| compound | space group | theory | remark | E_mix (ref. Cd4SSe2Te and Zn4SSe2Te, both Amm2) [meV atom⁻¹] |
|---|---|---|---|---|
| ordered Zn0.25Cd0.75S0.25Se0.5Te0.25 | Amm2 | LC-ωPBE | doubtful: it includes the strain energy of another functional's geometry | 48.14 |